r²SCANh gives Ca2TiSnO6 (R3) a formation energy of -2.9 eV per atom.